Simulation summary

When Au on Si's site with added H near the interface of SiO2 on Si0.75Ge0.25(001) strained to Si (3.6 Å deep in Si0.75Ge0.25, measured from interface 1) is calculated with TASK (remark: one site in one model; not checked against measurements), the 0/-1 trap level above the Si0.75Ge0.25 valence band edge is 0.20 eV and the -1/-2 trap level above the Si0.75Ge0.25 valence band edge is 0.73 eV.
When Pt on Si's site near the interface of pseudomorphic Si0.75Ge0.25 on Si(001) (d = 1.9 Å into Si from interface 1, 4 bonded Si neighbours) is calculated with hybrid DFT (HSE06) (remark: one site in one model; one charge is only metastable), the +2/+1 trap level above the Si0.75Ge0.25 valence band edge is -0.19 eV, the EC − Et (+2/+1, Si0.75Ge0.25) is 1.10 eV, the +2/+1 CTL with respect to the VBM of Si is 0.08 eV, the E_CBM(Si) − ε(+2/+1) is 1.05 eV, the -1/-2 trap level above the Si0.75Ge0.25 valence band edge is 0.98 eV and the EC − Et (-1/-2, Si0.75Ge0.25) is -0.07 eV.
When S on Si's site with added H near the HfO2/SiO2/Si0.75Ge0.25(001) interface, with Si0.75Ge0.25 strained to Si (interface 1 (upper (001) face of Si0.75Ge0.25 under SiO2), 2.5 Å into Si0.75Ge0.25) is calculated with hybrid DFT (HSE06) (remark: one site in one model; includes a wider rearrangement of the stack; this method missed its lab check), the 0/-1 trap level above the Si0.75Ge0.25 valence band edge is 0.88 eV.